(2×1)-reconstructed silicon (100) surface with one bromine atom bonded to each dimer atom, one impact of a neutral 25 eV H atom, incident along the normal, aimed at a point 0.1 Å from the highest Si atom, on a line that passes 0.77 Å from Br 2.1 Å above the top and 0.10 Å from Si at the top, slab at 0 K, at the moment of the greatest force on the projectile by RPBE on r2SCAN geometries (remark: not checked against measurements; one trajectory, not a mean) => potential energy (relative to the slab at rest and the projectile far away) 17.00 eV
Pt(111) without adsorbates, one impact of a neutral 4 eV Xe atom, θ_i = 45° from the normal, impact parameters b_1 = 1.30 Å and b_2 = 0.93 Å (both top-layer Pt), T_s = 0 K, at F_max on the projectile by r²SCAN (remark: not checked against measurements; one trajectory, not a mean) => potential energy (relative to the slab at rest and the projectile far away) 1.72 eV
W(100) without adsorbates, one impact of a neutral 8 eV He atom, incident along the normal, on a line that passes 0.90 Å from W at the top and 1.31 Å from W 1.5 Å below the top, slab at 0 K, at the moment of the greatest force on the projectile by PBEsol on r2SCAN geometries (remark: not checked against measurements; one trajectory, not a mean) => potential energy (relative to the slab at rest and the projectile far away) 5.44 eV